According to r2SCAN, MgNbRuIn in F-43m, no. 216 (remark: signs depend on the cell's orientation) has a piezoelectric constant d14 of -43.9 pC/N.